Simulation summary

InGaS2 [#11], (010) slab, 7.3 Å film by r2SCAN+rVV10 -> theoretical band gap 1.9 eV